First-principles data

Calculations on the (1 0 0) monoclinic Mg₂Ga₂Al₄O₁₁ surface in C2/m with r2SCAN yield a surface energy of 0.90 J/m². Calculations on the (1 1 1) monoclinic SrYMgTaO₆ surface in Pc with r2SCAN yield a surface energy of 1.46 J/m². Calculations on the (011̄5) rhombohedral KTiO(OH)₃ surface in R3̄c with r2SCAN yield a surface energy of 0.29 J/m². Calculations on the (1 0 0) monoclinic AgMg₈Cd₇Te₁₆ surface in Pm with r2SCAN yield a surface energy of 0.25 J/m².